Calculations on the reaction Ru(C6H6)(chd)(g) + 8 H2(g) → Ru(s) + C6H6(g) + 6 CH4(g) (chd: 1,3-cyclohexadiene) with ωB97M-V with measured sublimation enthalpies (remark: this method missed its lab check) yield a reaction enthalpy at 298 K of -7.24 eV. Calculations on the reaction MoOCl4(g) + 4/3 Al(CH3)3(g) → Mo(s) + 4/3 AlCl3(g) + CO(g) + 3/2 H2(g) + 3 CH3(g) with CCSD(T) with measured sublimation enthalpies yield a reaction enthalpy at 298 K of 1.55 eV. Calculations on the reaction Rh(hfac)(CO)2(g) + 3 O3(g) + 9/2 H2(g) → Rh(s) + CF3CHO(g) + CO2(g) + 3 CO(g) + 3 O2(g) + CH4(g) + H2O(g) + 3 HF(g) (hfac: hexafluoroacetylacetonate) with CCSD(T) with measured sublimation enthalpies yield a reaction enthalpy at 298 K of -12.70 eV. With ωB97M(2) with measured sublimation enthalpies, we obtain for the reaction 1/2 [Cu(Me-amd)]2(g) + Zn(C2H5)2(g) → Cu(s) + Zn(Me-amd)(C2H5)(g) + 1/2 C2H4(g) + 1/2 C2H6(g) (Me-amd: N,N'-dimethylacetamidinate) (remark: the same calculation in ωB97M-V missed its lab check) a reaction enthalpy at 298 K of -0.59 eV. With ωB97M(2) with measured sublimation enthalpies and rev-vdW-DF2's formation energy of the solid, we obtain for the reaction MoCl5(g) + 13/3 SiH3Cl(g) → MoSi2(s) + 7/3 SiCl4(g) + 13/2 H2(g) (remark: the same calculation in ωB97M-V missed its lab check) a reaction enthalpy at 298 K of -6.54 eV.